Simulation summary

| Crystal | Symmetry | Case | Functional | Remark | Result | experiment |
|---|---|---|---|---|---|---|
| monoclinic ordered Sr2AsCl0.5Br0.5 | P2/m | (100) biaxial strain, ε_∥ = +2%, ε_⊥ = 0 | HSE | - | computed bandgap energy 2.03 eV | - |
| Ta2Hf2MoP5 | P-6m2 | on the lattice of Ta2Nb2MoP5 | SCAN | - | average DOS within approximately ±0.2 eV of the Fermi level 0.543 states/eV per atom | - |
| Fe5Pb | P-3m1 | - | GGA-PBEsol | - | elastic stiffness constant C13 97.46 GPa; elastic stiffness constant C33 209.5 GPa; elastic stiffness constant C44 63.22 GPa; largest single-site spin moment (m_max) 2.481 Bohr magnetons; Poisson's ratio (Voigt–Reuss–Hill average) 0.333; longitudinal sound velocity v_l (polycrystalline) 4.730 km/s | - |
| t-zirconia | - | - | MACE-MPA-0+D3(BJ) (machine-learned potential) | - | E_f -3.56 eV atom⁻¹ | ZrO2 (α, monoclinic, P21/c): formation enthalpy = -263.04 kcal/mol (single crystal, 298.15 K) |
| monoclinic ordered Cd0.75Hg0.25Se0.5S0.25Te0.25 | Cm | - | LDA | - | E_f -0.40 eV atom⁻¹ | - |
| tetragonal Li4OBr2 | I4/mmm | - | HSE | without LO-TO splitting | top zone-centre optical mode 534 1/cm | - |
| Rb2NaInBr4 | P2/m | - | r²SCAN | - | average volume per atom 36.5 Å^3/atom | - |
| orthorhombic Au2CdSiSe2Te2 | Fmm2 | - | LDA | without LO-TO splitting | top zone-centre optical mode 353 1/cm | - |
| orthorhombic Zr4LiCu | Cmmm | - | r²SCAN | - | cell parameter a 4.579 angstrom; b-axis length 11.30 angstrom; lattice parameter c 4.600 angstrom; volumetric mass density 6.074 g/cc; average distance from each atom to its closest neighbor 2.896 angstrom | - |
| hexagonal SrPtP | P-6m2 | - | r²SCAN | - | E_f -1.25 eV atom⁻¹ | - |
| tetragonal BaSe2S | P-42_1m | - | GGA-PBEsol | - | lowest optical phonon frequency at Γ (imaginary shown as negative) 62.95 1/cm | - |
| NiCu2Al3 | Cmmm | on the lattice of PtCu2Al3 | r²SCAN | doubtful | ħω_p (directional average) 6.737 eV | - |
| monoclinic CaSe2 | C2/c | - | r2SCAN+D3(BJ)-ATM | - | computed minimum vertical band gap 0.646 eV | - |
| Ge3Si | P-4m2 | +3% uniaxial strain along [001], other dimensions held | GGA-PBEsol | - | strain energy E_s 7.635 meV/atom; uniaxial stress σ (positive in tension) 3.670 GPa | - |
| Sc3Ni2Hg | P4/mmm | - | PBEsol+DMFT | - | largest local d moment surviving at long times in the paramagnet 0.065 Bohr magnetons; largest instantaneous d-shell magnetic moment 1.007 Bohr magnetons; QP mass enhancement 1.117 | - |
| orthorhombic MnCo3B2 | Fmm2 | - | GGA-PBEsol | - | average volume per atom 8.6 Å^3/atom | - |
| monoclinic ordered SrMgSi0.75Ge0.25 | Pm | - | HSE | - | computed bandgap energy 0.36 eV | - |
| rhombohedral AuRhS2 | R-3m | - | optB88-vdW | - | E_f -0.56 eV atom⁻¹ | - |
| trigonal NbSi5C6 | P3m1 | - | r²SCAN | - | volumetric mass density 3.848 g/cc; average distance from each atom to its closest neighbor 1.907 angstrom; cell parameter a 3.117 angstrom; lattice parameter c 15.66 angstrom; mean distance between the niobium site and the 4 closest atoms 2.073 angstrom | - |
| rhombohedral Cs2FCl | R-3m | - | HSE | - | computed minimum vertical band gap 6.346 eV | - |
| tetragonal Ni2CuSn | I-4m2 | - | r²SCAN | - | ρλ figure of merit for basal-plane transport 7.700 10⁻¹⁶ Ω m²; c-axis resistivity–mean free path product 6.973 10⁻¹⁶ Ω m² | - |
| h-boron nitride | P6_3/mmc | - | HSE06+BSE | - | lowest direct exciton binding energy 0.803 eV; E_opt (first bright exciton) 5.226 eV; real part of the complex refractive index at 589 nm with excitonic effects 2.176 | exciton binding energy = 130 meV (hexagonal), refractive index = 1.952 (3-coordinated, at 589 nm, mean over crystal directions) |
| monoclinic ZrTaVSi6 | P2 | - | GGA-PBEsol | - | average DOS within approximately ±0.2 eV of the Fermi level 0.269 states/eV per atom; polycrystalline shear modulus in the Voigt-Reuss-Hill approximation 133.8 GPa; Young's modulus (Voigt–Reuss–Hill average) 318.5 GPa; Poisson's ratio (Voigt–Reuss–Hill average) 0.190; longitudinal sound velocity v_l (polycrystalline) 7.435 km/s; shear sound speed (polycrystalline) 4.599 km/s | - |
| trigonal ZrMo2AlN4 | P3m1 | - | AM05 | - | average DOS within approximately ±0.2 eV of the Fermi level 0.441 states/eV per atom | - |